First-principles data

## Tl12PoS5 (space group C2/m)
r²SCAN+rVV10 results
ρλ along the worst axis: 334 ×10⁻¹⁶ Ω m²

## CaRh3Ge6 (space group Cmcm, orthorhombic)
r²SCAN results
ρλ along the worst axis: 73.5 ×10⁻¹⁶ Ω m²

## Ca2Pd3AgGe4 (space group P-4m2)
r²SCAN results
ρλ along the worst axis: 26.1 ×10⁻¹⁶ Ω m²

## Cr5Rh (space group P4/mmm)
r²SCAN results
ρλ along the worst axis: 27.6 ×10⁻¹⁶ Ω m²
transport spin polarization: 27 %

## Hf2Te3 (space group P21/m, monoclinic)
r²SCAN+rVV10 results
ρλ along the worst axis: 273 ×10⁻¹⁶ Ω m²

## Sr2Au3Ge5 (space group Ibam, orthorhombic)
r²SCAN results
ρλ along the worst axis: 42.9 ×10⁻¹⁶ Ω m²

## Co2Cu (space group P-3m1)
r²SCAN results
ρλ along the worst axis: 9.16 ×10⁻¹⁶ Ω m²
transport spin polarization: 59 %

## K2BeVSe4 (space group Fddd, orthorhombic)
r²SCAN+rVV10 results
ρλ along the worst axis: 660 ×10⁻¹⁶ Ω m²
transport spin polarization: 100 %